According to DLPNO-CCSD(T)/CBS//B3LYP-D4 plus ωB97M-V/SMD solvation, the aqueous cleavage of the Si-Si bond of Si(SiH3)(OH)F-SiH3 (a cluster model of silicon) by OH⁻ (3 further explicit waters, etchant at 1 mol/L, associative path) (remark: this method missed its lab check; the change with temperature is unreliable) has a log10 of the Eyring rate per bond in s⁻¹ (80 °C, 1 mol/L of etchant) of 4.8.

At the PBE0-D3(BJ)/SMD//B3LYP-D4 level, the aqueous cleavage of the Ge-Si bond of Ge(OSiH3)(SiH3)2-SiH3 (a cluster model of SiGe under its native oxide) by HF (3 further explicit waters, etchant at 1 mol/L, direct path with no adduct) (remark: this method missed its lab check; the change with temperature is unreliable; ωB97M-V's barriers for Ge and SiGe are far above those from measured etch rates) shows a log10 of the Eyring rate per bond in s⁻¹ (80 °C, 1 mol/L of etchant) of -11.4.

At the r2SCAN-D4/SMD//B3LYP-D4 level, the SiF3-OAs(OH)2 + H3PO4 reaction (aqueous, Si-O cleavage, As-doped oxide cluster model) (3 additional explicit water molecules, 1 M etchant, associative mechanism) (remark: this method missed its lab check; the change with temperature is unreliable) shows a log10 of the Eyring rate per bond in s⁻¹ (80 °C, 1 mol/L of etchant) of 5.4 and a log10 of the Eyring rate per bond in s⁻¹ (160 °C, 1 mol/L of etchant) of 4.6.

At the ωB97M-V/C-PCM//B3LYP-D4 level, hydrolytic cleavage of the silicon–nitrogen bond of the SiCN model compound Si(NH2)3-N(CH3)SiH3 by H3O⁺ in aqueous acid (3 additional explicit water molecules, 1 M etchant, associative mechanism) (remark: this method missed its lab check; the change with temperature is unreliable; probably overstates the barrier, as another protonated group would leave first; ωB97M-V's Si-N barriers are far below those from measured etch rates) shows a log10 of the Eyring rate per bond in s⁻¹ (80 °C, 1 mol/L of etchant) of 2.4 and a log10 of the Eyring rate per bond in s⁻¹ (160 °C, 1 mol/L of etchant) of 4.1.

According to ωB97M-V/C-PCM//B3LYP-D4, the aqueous cleavage of the Si-O bond of Si(OH)2F-OSi(OH)3 (a cluster model of SiO2) by water (helped by acetic acid) (3 additional explicit water molecules, 1 M etchant, associative mechanism) (remark: this method missed its lab check; the change with temperature is unreliable) has a log10 of the Eyring rate per bond in s⁻¹ (80 °C, 1 mol/L of etchant) of 2.2.

According to PBE0-D3(BJ)/SMD//B3LYP-D4, the aqueous cleavage of the Ti-N bond of Ti(NH2)3-NHTi(NH2)3 (a cluster model of a nitrogen-rich nitride of Ti) by F⁻ (1 M etchant, 3 more waters treated explicitly, bond from the metal to the incoming group forms first) (remark: this method missed its lab check; the change with temperature is unreliable; rough, as its top isn't a saddle; the metal has fewer neighbors than in many solids, so may react far more easily than its film; the metal may hold too few waters; ωB97M-V's barriers on metals are below measured ones; forms with a further bridge, which can be much lower, were left out) has a log10 of the Eyring rate per bond in s⁻¹ (80 °C, 1 mol/L of etchant) of 8.1.

According to r2SCAN-D4/SMD//B3LYP-D4, the aqueous cleavage of the Si-C bond of Si(OH)3-CH2Cl (a cluster model of a low-k film, as made or after a plasma) by acid hydrolysis with H3O⁺ (extra explicit H2O: 3, etchant: 1 mol/L, pathway: direct, no adduct) (remark: this method missed its lab check; the change with temperature is unreliable; probably too high, as the hydronium must stay beside the bond) has a log10 of the Eyring rate per bond in s⁻¹ (80 °C, 1 mol/L of etchant) of -15.4 and a log10 of the Eyring rate per bond in s⁻¹ (160 °C, 1 mol/L of etchant) of -12.1.

At the LC-ωPBE-D3(BJ)/SMD//B3LYP-D4 level, the Si(NH2)3-OSiH3 + HF2⁻ reaction in water (Si–O cleavage, silicon oxynitride cluster model) (3 additional explicit water molecules, 1 M etchant, associative mechanism) (remark: this method missed its lab check; the change with temperature is unreliable; probably overstates the barrier, as another protonated group would leave first) shows a log10 of the Eyring rate per bond in s⁻¹ (80 °C, 1 mol/L of etchant) of -0.3.

At the r2SCAN-D4/SMD//B3LYP-D4 level, the aqueous cleavage of the Si-O bond of Si(C2H5)(OH)2-OSiH3 (a cluster model of a low-k film or a silane's monolayer) by acid hydrolysis with H3O⁺ (3 additional explicit water molecules, 1 M etchant, associative mechanism) (remark: this method missed its lab check; the change with temperature is unreliable; probably too high, as the hydronium must stay beside the bond) shows a log10 of the Eyring rate per bond in s⁻¹ (80 °C, 1 mol/L of etchant) of -1.9 and a log10 of the Eyring rate per bond in s⁻¹ (160 °C, 1 mol/L of etchant) of -1.1.

According to PBE0-D3(BJ)/SMD//B3LYP-D4, the aqueous oxidation of the Ge-Si bond of GeH-Si at a corner of a ten-atom cage cut from silicon and capped with H, as on a (111) face, with Si elsewhere (a cluster model of SiGe) by peracetic acid (explicit solvation by 3 extra waters, 1 molar etchant, oxidation in more than one elementary step) (remark: this method missed its lab check; the change with temperature is unreliable; ωB97M-V's barriers for Ge and SiGe are far above those from measured etch rates) has a log10 of the Eyring rate per bond in s⁻¹ (80 °C, 1 mol/L of etchant) of -3.5.

At the PBE0-D3(BJ)/SMD//B3LYP-D4 level, the reaction Al(OH)2(H2O)-NHAl(OH)2(H2O) + CH3COOH (aq, Al-N cleavage, AlN cluster model) (1 M etchant, 3 more waters treated explicitly, bond from the metal to the incoming group forms first) (remark: this method missed its lab check; the change with temperature is unreliable; the metal has fewer neighbors than in many solids, so may react far more easily than its film; the metal may hold too few waters; ωB97M-V's barriers on metals are below measured ones; forms with a further bridge, which can be much lower, were left out) shows a log10 of the Eyring rate per bond in s⁻¹ (80 °C, 1 mol/L of etchant) of 5.6.

According to LC-ωPBE-D3(BJ)/SMD//B3LYP-D4, the aqueous cleavage of the Si-N bond of Si(OH)2F-NHSiH3 (a cluster model of silicon nitride) by HF with H3O⁺ (3 further explicit waters, etchant at 1 mol/L, its parts already together, associative path) (remark: this method missed its lab check; the change with temperature is unreliable; ωB97M-V's Si-N barriers are far below those from measured etch rates) has a log10 of the Eyring rate per bond in s⁻¹ (80 °C, 1 mol/L of preassociated etchant) of 5.2.